{"compound": "hexagonal CuNaRb3SiAs3", "space_group": "P-6", "method": "r²SCAN", "calculated Kane energy at the minimum direct band gap [eV]": 0.00}
{"compound": "AgUS3", "space_group": "R3c", "method": "r²SCAN", "calculated Kane energy at the minimum direct band gap [eV]": 0.34}
{"compound": "beta-gallium(II) selenide", "method": "r²SCAN", "calculated Kane energy at the minimum direct band gap [eV]": 2.98}
{"compound": "o-lutetium manganite", "method": "r2SCAN+U", "calculated Kane energy at the minimum direct band gap [eV]": 0.00, "calculated energy of the absorption threshold above the fundamental gap [eV]": 0.79, "optical anisotropy Δn (589 nm)": 0.055, "refractive index at a wavelength of 589 nm": 2.58}
{"compound": "trigonal Au3GdO6", "space_group": "P-3m1", "system": "gap: HSE06, wavelength: 589, thickness: 500", "method": "r²SCAN", "calculated Kane energy at the minimum direct band gap [eV]": 0.46}
{"compound": "orthorhombic GeSe2 (germanium diselenide)", "space_group": "Ibam", "method": "r2SCAN+D4", "calculated Kane energy at the minimum direct band gap [eV]": 0.01}
{"compound": "orthorhombic CdGeTe2", "space_group": "Pnma", "method": "r2SCAN+rVV10", "calculated Kane energy at the minimum direct band gap [eV]": 0.37}
{"compound": "tetragonal Ga2GeTe4", "space_group": "I4", "method": "r2SCAN+rVV10", "calculated Kane energy at the minimum direct band gap [eV]": 0.00}
{"compound": "Cs2AuPO4", "space_group": "C2/m", "system": "gap: HSE06, wavelength: 589, thickness: 500", "method": "r²SCAN", "calculated Kane energy at the minimum direct band gap [eV]": 1.38}
{"compound": "monoclinic Dy9S8F11", "space_group": "C2/m", "method": "r2SCAN+rVV10", "remark": "4f levels left out", "calculated Kane energy at the minimum direct band gap [eV]": 0.09}
{"compound": "Pb2HfTiO6", "space_group": "P21/c", "system": "gap: HSE06, wavelength: 532, thickness: 500", "method": "r²SCAN", "calculated Kane energy at the minimum direct band gap [eV]": 0.00}
{"compound": "orthorhombic Cd2GeAs4", "space_group": "Pnma", "method": "r2SCAN+rVV10", "calculated Kane energy at the minimum direct band gap [eV]": 1.90}
{"compound": "monoclinic Cr2GdSbO6", "space_group": "Pc", "system": "gap: HSE06, wavelength: 589, thickness: 500", "method": "r²SCAN", "calculated Kane energy at the minimum direct band gap [eV]": 0.02}
{"compound": "Rh2O3(II)-type Fe2O3", "space_group": "Pbcn", "system": "gap: HSE06, wavelength: 193, thickness: 500", "method": "r2SCAN+U", "calculated Kane energy at the minimum direct band gap [eV]": 0.04}
{"compound": "Ta2O3Br3", "space_group": "Amm2", "system": "gap: G0W0, wavelength: 421, thickness: 500", "method": "r²SCAN", "calculated Kane energy at the minimum direct band gap [eV]": 0.00}
{"compound": "Cu12Si5O16", "space_group": "I23", "method": "r²SCAN", "calculated Kane energy at the minimum direct band gap [eV]": 0.00}
{"compound": "rhombohedral InZn4PTe4", "space_group": "R3m", "method": "r²SCAN", "calculated Kane energy at the minimum direct band gap [eV]": 2.22}
{"compound": "In2GaSiS3", "space_group": "P-3m1", "method": "r²SCAN", "calculated Kane energy at the minimum direct band gap [eV]": 2.36}
{"compound": "tetragonal La2W3O12 (lanthanum(III) tungstate)", "space_group": "P-421m", "system": "gap: HSE06, wavelength: 589, thickness: 500", "method": "r²SCAN", "calculated Kane energy at the minimum direct band gap [eV]": 0.02}
{"compound": "monoclinic W2La5O12", "space_group": "C2/m", "method": "r2SCAN+U", "calculated Kane energy at the minimum direct band gap [eV]": 0.00, "calculated energy of the absorption threshold above the fundamental gap [eV]": 0.38, "optical anisotropy Δn (589 nm)": 0.257, "refractive index at a wavelength of 589 nm": 2.19}
{"compound": "brookite titania", "system": "gap: HSE06, wavelength: 589, thickness: 500", "method": "r²SCAN", "calculated Kane energy at the minimum direct band gap [eV]": 0.00}
{"compound": "tetragonal CdHgTe2", "space_group": "P-4m2", "method": "r2SCAN+rVV10", "calculated Kane energy at the minimum direct band gap [eV]": 11.29}
{"compound": "monoclinic VCoO4", "space_group": "Cc", "method": "r2SCAN+U", "calculated Kane energy at the minimum direct band gap [eV]": 0.01, "optical anisotropy Δn (589 nm)": 0.796, "refractive index at a wavelength of 589 nm": 3.89}
{"compound": "Ga6Sn2GeSe9", "space_group": "P31m", "method": "r2SCAN+rVV10", "calculated Kane energy at the minimum direct band gap [eV]": 2.46}
{"compound": "AlSbO4", "space_group": "P2/c", "method": "r²SCAN", "calculated Kane energy at the minimum direct band gap [eV]": 1.35}
{"compound": "monoclinic MoB2O6", "space_group": "C2", "system": "gap: HSE06, wavelength: 589, thickness: 500", "method": "r²SCAN", "calculated Kane energy at the minimum direct band gap [eV]": 0.03}
{"compound": "orthorhombic SnSc2O4", "space_group": "Pnma", "method": "r²SCAN", "calculated Kane energy at the minimum direct band gap [eV]": 2.25}
{"compound": "monoclinic ZnCu2SiTe3S", "space_group": "Cm", "method": "r²SCAN", "calculated Kane energy at the minimum direct band gap [eV]": 1.06}
{"compound": "triclinic Ge4Se3S", "space_group": "P-1", "method": "r2SCAN+D4", "calculated Kane energy at the minimum direct band gap [eV]": 0.22}
{"compound": "monoclinic Zn8Si18O47B2", "space_group": "C2", "system": "gap: HSE06, wavelength: 355, thickness: 500", "method": "r²SCAN", "calculated Kane energy at the minimum direct band gap [eV]": 0.95}
{"compound": "CdLu2S4 thiospinel", "system": "gap: HSE06, wavelength: 400, thickness: 500", "method": "r2SCAN+rVV10", "calculated Kane energy at the minimum direct band gap [eV]": 1.26}
{"compound": "Rb3BaYZrSb4", "space_group": "P1", "method": "r²SCAN", "calculated Kane energy at the minimum direct band gap [eV]": 0.07}